Computed values

| compound | functional | remark | single-path rate of adatom descent at the step via atomic exchange at 25 °C [s⁻¹] | single-path rate of adatom descent at the step via atomic exchange at 100 °C [s⁻¹] | single-path rate of adatom descent at the step via atomic exchange at 250 °C [s⁻¹] | single-path rate of adatom descent at the step via atomic exchange at 400 °C [s⁻¹] |
|---|---|---|---|---|---|---|
| single Hf adatom at a type-A step edge (square microfacet) of Pt(111) | transition-state theory on r2SCAN+rVV10 with PBEsol's prefactor | this method missed its lab check on barriers; the adatom is metastable, as it's lower once it enters or rearranges the surface; the slab's magnetism may be an artefact; the prefactor is assumed, and may be tenfold off; only a scale, as the barrier is under 3 kT | 6.8e+11 | 8.7e+11 | 1.2e+12 | 1.3e+12 |